DFT results

1. the reaction HCOOH* → HCO* + OH* on Ru(0001) precovered with 1.3 PhEt per nm², 1.59 nm² cell, PhEt: ethylbenzene: r²SCAN+rVV10//rev-vdW-DF2 (remark: the same calculation in rev-vdW-DF2 missed its lab check on clean surfaces' barriers; the clean surface's cell may differ in width) difference in gas-referenced transition-state energy between the covered and clean surfaces (covered − clean) 0.03 eV